Calculated properties

* Ca16La7BeSb8O48 in P1: r²SCANh (remark: the magnetic order is undecided) largest atomic moment 0.71 μB
* NaZr6C2 in P-3m1: r2SCAN (remark: the magnetic order is undecided) largest atomic moment 0.30 μB, magnetisation 0.03 T, size of the spin polarisation at Fermi level 1 %, lead of parallel spins over the best other order 0.0 meV per magnetic atom
* Mn7Si2B6 in Pmmn: r2SCAN (remark: the magnetic order is undecided) largest atomic moment 2.26 μB, magnetisation 0.80 T, size of the spin polarisation at Fermi level 9 %, lead of parallel spins over the best other order -14 meV per magnetic atom
* Co2NiSn3 in Cmmm: r2SCAN largest atomic moment 1.02 μB, magnetisation 0.00 T, size of the spin polarisation at Fermi level 0.00 %, lead of parallel spins over the best other order -32 meV per magnetic atom
* Fe2Pt4Si in P4/mmm: r2SCAN largest atomic moment 3.38 μB, magnetisation 0.82 T, size of the spin polarisation at Fermi level 35 %, lead of parallel spins over the best other order 25 meV per magnetic atom
* Mn2TiO5 in Cmc21: HSE06 largest atomic moment 3.23 μB, lead of parallel spins over the best other order -19 meV per magnetic atom
* CuNiVO4 in Imma: r²SCAN+rVV10 (remark: the magnetic order is undecided) largest atomic moment 1.61 μB, magnetisation 0.00 T, lead of parallel spins over the best other order -1 meV per magnetic atom
* Cr5N6 in P63/mcm: r2SCAN largest atomic moment 2.24 μB, magnetisation 0.00 T, lead of parallel spins over the best other order -78 meV per magnetic atom
* ZrCoGa2 in I4mm: r2SCAN (remark: the magnetic order is undecided) largest atomic moment 0.46 μB, magnetisation 0.00 T, size of the spin polarisation at Fermi level 0.00 %, lead of parallel spins over the best other order -1 meV per magnetic atom
* AgAl7F24 in P-1: r²SCAN0 (remark: the magnetic order is undecided) largest atomic moment 1.16 μB, magnetisation 0.07 T, lead of parallel spins over the best other order 0.0 meV per magnetic atom
* TiMnNi4Cu3Al5 in R3m: r2SCAN (remark: the magnetic order is undecided) largest atomic moment 3.69 μB, magnetisation 0.24 T, size of the spin polarisation at Fermi level 5 %, lead of parallel spins over the best other order 4 meV per magnetic atom
* Sc3C2 in P3m1: r2SCAN largest atomic moment 0.08 μB